First-principles data

Within MACE-MPA-0 (machine-learned potential), Zr8Cr2FePt (space group C222, orthorhombic) is found to have a shear sound speed (polycrystalline) of 1.498 km/s and a θD from the mean sound velocity of 187.5 K.

CaCoMnGe2 (space group I-4m2, tetragonal) was studied in DFT-PBEsol, where its shear sound speed (polycrystalline) equals 3.017 km/s and its θD from the mean sound velocity equals 394.9 K.

Within DFT (r2SCAN), HfZrSi4C6 (space group Cm) is found to have a shear sound speed (polycrystalline) of 3.835 km/s and a θD from the mean sound velocity of 557.7 K.

TaNb3Ni4Si4 (space group Pm, monoclinic) was studied in SevenNet-l3i5 (machine-learned potential), where its shear sound speed (polycrystalline) equals 3.129 km/s and its θD from the mean sound velocity equals 437.2 K.

Cs2KRbMg2Cd2Sb4 (space group Fmm2, orthorhombic) was studied in BEEF-vdW, where its shear sound speed (polycrystalline) equals 1.544 km/s and its θD from the mean sound velocity equals 153.1 K.

Y2Ag2ZrTiS8 (space group C2/m) was studied in PET-OMat-S (machine-learned potential), where its shear sound speed (polycrystalline) equals 2.339 km/s and its θD from the mean sound velocity equals 274.6 K.

Within PET-OMat-S (machine-learned potential), Rb4Mg4Bi3As (space group I4mm, tetragonal) is found to have a shear sound speed (polycrystalline) of 1.637 km/s and a θD from the mean sound velocity of 164.2 K.

Ti2GaSnGe2 (space group P1, triclinic) was studied in MACE-MPA-0 (machine-learned potential), where its shear sound speed (polycrystalline) equals 3.247 km/s and its θD from the mean sound velocity equals 415.6 K.

Zn2Ge2SbP3 (space group C2) was studied in DFT (r2SCAN), where its shear sound speed (polycrystalline) equals 3.188 km/s and its θD from the mean sound velocity equals 376.5 K.

Within PET-MAD-S 1.6 (machine-learned potential), Lu4SeS3 (space group Pm-3m, cubic) is found to have a shear sound speed (polycrystalline) of 2.341 km/s and a θD from the mean sound velocity of 286.3 K.

HfZr7Au8In4 (space group Amm2, orthorhombic) was studied in MACE-MPA-0 (machine-learned potential), where its shear sound speed (polycrystalline) equals 1.884 km/s and its θD from the mean sound velocity equals 229.3 K.

Co2Ni2Cu (space group P-3m1, trigonal) was studied in DFT-PBEsol, where its shear sound speed (polycrystalline) equals 3.275 km/s and its θD from the mean sound velocity equals 496.7 K.

Within PET-OMAD-S (machine-learned potential), Ge2Sn2SeSTe2 (space group Pm, monoclinic) is found to have a shear sound speed (polycrystalline) of 1.827 km/s and a θD from the mean sound velocity of 205.3 K.

Within DFT (r2SCAN), Nb2Rh2AsP (space group P21/m, monoclinic) is found to have a shear sound speed (polycrystalline) of 2.969 km/s and a θD from the mean sound velocity of 403.9 K.

Y2ScGaN4 (space group C2/m, monoclinic) was studied in DFT-PBEsol, where its shear sound speed (polycrystalline) equals 3.958 km/s and its θD from the mean sound velocity equals 567.9 K.

Within MACE-MPA-0 (machine-learned potential), Sr5CaSe6 (space group P-62m, hexagonal) is found to have a shear sound speed (polycrystalline) of 2.382 km/s and a θD from the mean sound velocity of 251.3 K.

La2Sc2N2O3 (space group Cm, monoclinic) was studied in MACE-MPA-0+D3(BJ) (machine-learned potential), where its shear sound speed (polycrystalline) equals 2.857 km/s and its θD from the mean sound velocity equals 383.0 K.

Within SevenNet-0 (machine-learned potential), BaSr2LaIn4 (space group I4/mmm) is found to have a shear sound speed (polycrystalline) of 1.273 km/s and a θD from the mean sound velocity of 131.3 K.

Within Stillinger-Weber (force field), Hg2Zn3SeS3Te (space group Pm, monoclinic) is found to have a shear sound speed (polycrystalline) of 2.180 km/s and a θD from the mean sound velocity of 251.6 K.

Within PET-OMAD-S (machine-learned potential), Mg2Cd4Se3S2Te (space group Cm, monoclinic) is found to have a shear sound speed (polycrystalline) of 1.754 km/s and a θD from the mean sound velocity of 195.5 K.

Within PET-OMAD-S (machine-learned potential), Ti2TaSi5Ge (space group P1, triclinic) is found to have a shear sound speed (polycrystalline) of 4.065 km/s and a θD from the mean sound velocity of 552.1 K.

Mg2Zn2Te3Se (space group Pm, monoclinic) was studied in PET-OMat-S+D3(BJ) (machine-learned potential), where its shear sound speed (polycrystalline) equals 1.861 km/s and its θD from the mean sound velocity equals 202.7 K.

Within DFT-PBEsol, TaPt (space group Pmma, orthorhombic) is found to have a shear sound speed (polycrystalline) of 2.471 km/s and a θD from the mean sound velocity of 326.9 K.

Within SevenNet-0 (machine-learned potential), Mg2Cd4S4TeSe (space group Cm) is found to have a shear sound speed (polycrystalline) of 1.815 km/s and a θD from the mean sound velocity of 202.2 K.